First-principles data

| Crystal | Symmetry | Functional | Remark | Theoretical E_gap [eV] | expt. |
|---|---|---|---|---|---|
| Hf2Pd3Pt3 | Pmmm | r²SCAN | - | 0.0 | - |
| LaPd2Sb2 | P4/nmm | r²SCAN | - | 0.0 | band gap = 0 eV (CaBe2Ge2 type, a metal, no gap) |
| HgAlIO6 | P-31c | r²SCAN | - | 1.5 | - |
| SrMg₂Cu₂Sn₂ | R-3m, no. 166 | HSE06 | - | 0.0 | - |
| C15H22O2 | C2 | HSE06 | - | 4.5 | - |
| Mg₃₀NiAlO₃₂ | P4/mmm, no. 123 | r2SCAN+U | - | 1.8 | - |
| AgCrTiS₄ | P2/m, no. 10 | HSE06 | - | 0.7 | - |
| HgRh₂Se₄ | Fd-3m, no. 227 | HSE06 | - | 0.9 | - |
| In₂CrPuO₈ | Cmmm, no. 65 | HSE06 | - | 1.7 | - |
| Co2Ni5Cu2 | C2/m | HSE06 | - | 0.0 | - |
| Sm₂Mn₃Sb₄S₁₂ | P-1, no. 2 | HSE06 | 4f levels left out | 1.7 | Sm2Mn3Sb4S12 (C2/m): optical gap = 1.5 eV |
| LuAl3C3 | P63/mmc | HSE06 | - | 0.7 | - |
| MnH2Cl4 | C2/m | r2SCAN+U+rVV10 | - | 3.9 | - |
| Hf₂CoP₂ | P6₃/mmc, no. 194 | r²SCAN | - | 0.0 | - |
| CaHf(AsO4)2 | C2/m | HSE06 | - | 5.4 | - |
| RhVSe₄ | Cm, no. 8 | HSE06 | - | 0.2 | - |